crystal	symmetry	method	result
Cs$_2$KMg$_2$Te$_4$Tl	Cm	r2SCAN meta-GGA	mass density 4.223 g/cm3; average nearest-neighbour interatomic distance 3.111 Å; lattice parameter along the a axis 19.95 Å; unit-cell parameter b 4.781 Å; cell parameter along the c axis 9.905 Å; conventional unit cell angle β 117.2 degrees
BaMg2Te2S	Imm2	HSE06 hybrid DFT	mass density 4.437 g/cm3; average nearest-neighbour interatomic distance 2.787 Å; mean S–neighbor distance (2 nearest neighbors) 2.561 Å; mean Te–neighbor distance (2 nearest neighbors) 2.808 Å
Ga8S8Te3Se	Pmm2	HSE06 hybrid DFT	mass density 4.083 g/cm3; average nearest-neighbour interatomic distance 2.338 Å; lattice parameter along the a axis 7.035 Å; unit-cell parameter b 7.141 Å; cell parameter along the c axis 10.33 Å; mean Te–neighbor distance (2 nearest neighbors) 2.555 Å
Ag$_2$CaPd$_2$Sr	Imm2	r2SCAN meta-GGA	mass density 7.347 g/cm3; average nearest-neighbour interatomic distance 2.943 Å; mean Ca–neighbor distance (16 nearest neighbors) 3.334 Å; mean Sr–neighbor distance (16 nearest neighbors) 3.335 Å
Br$_{12}$Ca$_2$HfTh	Pmm2	r²SCAN+D3(BJ)	mass density 5.303 g/cm3; average nearest-neighbour interatomic distance 2.879 Å; lattice parameter along the a axis 3.967 Å; unit-cell parameter b 9.027 Å; cell parameter along the c axis 12.68 Å; mean Th–neighbor distance (8 nearest neighbors) 2.966 Å
As$_3$Hf$_4$Mg$_4$Sb	Amm2	r2SCAN meta-GGA	mass density 7.697 g/cm3; average nearest-neighbour interatomic distance 2.772 Å; lattice parameter along the a axis 5.916 Å; unit-cell parameter b 5.933 Å; cell parameter along the c axis 14.23 Å; mean Sb–neighbor distance (9 nearest neighbors) 2.956 Å
Br$_3$Cd$_3$Sb	Pm$\bar{3}$m	r2SCAN meta-GGA	mass density 5.815 g/cm3; average nearest-neighbour interatomic distance 2.922 Å; lattice parameter along the a axis 5.843 Å; mean Cd–neighbor distance (6 nearest neighbors) 2.922 Å
BiO$_2$S$_4$Sb$_3$	Cm	r2SCAN meta-GGA	mass density 5.532 g/cm3; average nearest-neighbour interatomic distance 2.344 Å; lattice parameter along the a axis 16.01 Å; unit-cell parameter b 3.806 Å; cell parameter along the c axis 7.303 Å; conventional unit cell angle β 97.77 degrees
GeSnTe$_2$	Cmcm	r²SCAN+rVV10	mass density 6.263 g/cm3; average nearest-neighbour interatomic distance 2.870 Å; lattice parameter along the a axis 6.139 Å; unit-cell parameter b 12.61 Å; cell parameter along the c axis 6.117 Å; mean Ge–neighbor distance (6 nearest neighbors) 3.041 Å
AlNi$_3$Te$_4$	I$\bar{4}$2m	r2SCAN meta-GGA	mass density 6.077 g/cm3; average nearest-neighbour interatomic distance 2.489 Å; lattice parameter along the a axis 5.788 Å; cell parameter along the c axis 11.64 Å; mean Ni–neighbor distance (4 nearest neighbors) 2.467 Å
Be$_2$SSe$_4$Zn$_3$	Imm2	HSE06 hybrid DFT	mass density 4.686 g/cm3; average nearest-neighbour interatomic distance 2.272 Å; lattice parameter along the a axis 3.823 Å; unit-cell parameter b 19.22 Å; cell parameter along the c axis 5.423 Å; mean Zn–neighbor distance (4 nearest neighbors) 2.411 Å
Mg2AgAuIn2Te6	P1	HSE06 hybrid DFT	mass density 5.531 g/cm3; average nearest-neighbour interatomic distance 2.769 Å; lattice parameter along the a axis 7.898 Å; unit-cell parameter b 7.906 Å; cell parameter along the c axis 7.921 Å; mean Ag–neighbor distance (4 nearest neighbors) 2.799 Å
AsRh$_2$SbZr$_2$	P$\bar{4}$m2	HSE06 hybrid DFT	mass density 8.318 g/cm3; average nearest-neighbour interatomic distance 2.659 Å; mean Sb–neighbor distance (4 nearest neighbors) 2.689 Å; mean As–neighbor distance (4 nearest neighbors) 2.644 Å
Na$_2$S$_4$SnZn	I$\bar{4}$2m	DFT (PBEsol)	mass density 3.037 g/cm3; average nearest-neighbour interatomic distance 2.445 Å; lattice parameter along the a axis 5.438 Å; cell parameter along the c axis 13.25 Å; mean Na–neighbor distance (4 nearest neighbors) 2.712 Å
Cd$_2$P$_4$PbSn	I$\bar{4}$	r2SCAN meta-GGA	mass density 5.329 g/cm3; average nearest-neighbour interatomic distance 2.550 Å; lattice parameter along the a axis 5.972 Å; cell parameter along the c axis 11.79 Å; mean Sn–neighbor distance (4 nearest neighbors) 2.524 Å; mean Pb–neighbor distance (4 nearest neighbors) 2.619 Å
AlBBiGa$_4$N$_4$Sb	Cm	r2SCAN meta-GGA	mass density 6.532 g/cm3; average nearest-neighbour interatomic distance 1.939 Å; lattice parameter along the a axis 6.264 Å; unit-cell parameter b 10.08 Å; cell parameter along the c axis 6.239 Å; conventional unit cell angle β 114.8 degrees
Ag$_2$Au$_6$CaSr$_3$	F222	r2SCAN meta-GGA	mass density 9.444 g/cm3; average nearest-neighbour interatomic distance 2.906 Å; lattice parameter along the a axis 7.664 Å; unit-cell parameter b 9.522 Å; cell parameter along the c axis 16.39 Å; mean Sr–neighbor distance (12 nearest neighbors) 3.353 Å
N$_2$Nb$_3$TaZr$_2$	Imma	r2SCAN meta-GGA	mass density 9.041 g/cm3; average nearest-neighbour interatomic distance 2.312 Å; lattice parameter along the a axis 4.690 Å; unit-cell parameter b 4.693 Å; cell parameter along the c axis 22.37 Å; average distance from Nb to the nearest atom 2.580 Å
Ga$_2$Pt$_2$SnY$_2$	P1	r2SCAN meta-GGA	mass density 9.762 g/cm3; average nearest-neighbour interatomic distance 2.718 Å; lattice parameter along the a axis 5.602 Å; unit-cell parameter b 7.083 Å; cell parameter along the c axis 8.109 Å; mean Ga–neighbor distance (6 nearest neighbors) 2.757 Å
Fe4Pt4Pd2MnNi5	P2/m	DFT (PBEsol)	mass density 12.77 g/cm3; average nearest-neighbour interatomic distance 2.579 Å; lattice parameter along the a axis 5.290 Å; unit-cell parameter b 7.245 Å; cell parameter along the c axis 5.310 Å; conventional unit cell angle β 90.04 degrees
Cu7PtAu	Imm2	r2SCAN meta-GGA	mass density 12.14 g/cm3; average nearest-neighbour interatomic distance 2.537 Å; lattice parameter along the a axis 2.714 Å; unit-cell parameter b 7.899 Å; cell parameter along the c axis 10.68 Å; mean Pt–neighbor distance (12 nearest neighbors) 2.640 Å
SbSe$_2$	C2/m	r²SCAN+D3(BJ)	mass density 5.671 g/cm3; average nearest-neighbour interatomic distance 2.523 Å; lattice parameter along the a axis 16.30 Å; unit-cell parameter b 4.057 Å; cell parameter along the c axis 12.17 Å; conventional unit cell angle β 125.5 degrees
Al$_4$Cu$_3$Ni	Cmmm	r2SCAN meta-GGA	mass density 5.913 g/cm3; average nearest-neighbour interatomic distance 2.513 Å; mean Cu–neighbor distance (8 nearest neighbors) 2.551 Å
BaBr$_3$CaCl$_4$Cs$_4$I	Amm2	HSE06 hybrid DFT	mass density 3.332 g/cm3; average nearest-neighbour interatomic distance 3.112 Å; lattice parameter along the a axis 8.034 Å; unit-cell parameter b 8.035 Å; cell parameter along the c axis 18.80 Å; mean Ca–neighbor distance (6 nearest neighbors) 2.817 Å